- hexagonal Al₂MnSi in No. 194: r²SCAN formation energy of the most stable exchange antisite pair 0.70 eV
- hexagonal InSc₃N₂(101̄0) surface in No. 194: r2SCAN+rVV10 surface energy per unit area 1.54 J m-2
- LiNbO3-type TiZnO₃: derived from HSE06, and from the study of doping limits (r2SCAN, against HSE06's band edges) energy span from the hole-doping limit to the electron-doping limit 1.61 eV
- monoclinic RuZnO₄ in No. 14: r²SCAN largest local moment 0.78 μ_B, saturation magnetization 0.00 T, Fermi-level spin polarization magnitude 0.00 %, energy of the lowest non-ferromagnetic order relative to the ferromagnetic state -55 meV per magnetic atom
- Pr(CN2)F in Cmcm, (010) surface, atoms: as cut: band alignment in G0W0 (on r2SCAN's bands) (remark: 4f levels left out) G0W0 ionization potential 8.96 eV, G0W0 electron affinity 3.82 eV
- hexagonal Al₃IrTi₂ in No. 194: r²SCAN net magnetization 0.39 μB per atom
- orthorhombic Ga₆Fe₆Mn in No. 71: r²SCAN calculated density 7.53 g/cm3, decomposition energy ΔE_d (compound minus competing phases) -11 meV/atom, cohesive energy per atom 3.86 eV per atom, DOS at E_F 0.33 per eV per atom
- Rh2TaGa in I4/mmm, (112) surface: r²SCAN E_ads(F) from r2SCAN -1.959 eV